DFT results

formula  symmetry  method  lattice parameter a [Å]  unit cell dimension c [Å]
LaNbO4  I41/a  hybrid DFT (HSE06)  5.394  11.63